DFT results

r2SCAN meta-GGA predicts that Th6Mn23-type Yb6Fe23 has a density of electronic states at ε_F of 1.24 per eV per atom. r2SCAN meta-GGA gives URuGa in P-62m a Fermi-level DOS including spin-orbit effects of 1.00 per eV per atom. r2SCAN meta-GGA gives Mn5Al in Cmmm a single-crystal elastic constant C11 of 194 GPa, a single-crystal elastic constant C12 of 70.1 GPa, a single-crystal elastic constant C13 of -8.4 GPa, a single-crystal elastic constant C22 of 114 GPa, a single-crystal elastic constant C23 of 74.6 GPa and a single-crystal elastic constant C33 of 196 GPa. r2SCAN with spin–orbit coupling predicts that Sb2SeS2 in R-3m has an energy separation of the spin-split valence bands of 0.00 meV, a linear spin-splitting coefficient for holes of 0.00 eV Å, a spin splitting of the conduction band of 0.00 meV and a spin-splitting coefficient α_CB of 0.00 eV Å. r2SCAN meta-GGA gives Ta3B2P in P63/mmc a real dielectric function ε_1(633 nm) of 6.3 and an absorptive part ε_2 of the complex permittivity for 633 nm light of 19. r2SCAN meta-GGA predicts that SmZnTl in P63/mmc has a real dielectric function ε_1(633 nm) of -0.83 and an absorptive part ε_2 of the complex permittivity for 633 nm light of 16. r2SCAN meta-GGA predicts that VCuSb in P4/nmm has a magnetic moment of 0.00 μ_B/atom. r2SCAN meta-GGA gives La4IrSi in P21/m a La 5d PDOS at E_F (states/eV/La atom) of 0.98, a La 4f PDOS at E_F (states/eV/La atom) of 0.10, an Ir 5d PDOS at E_F (states/eV/Ir atom) of 0.23 and a Si 3p PDOS at E_F (states/eV/Si atom) of 0.30.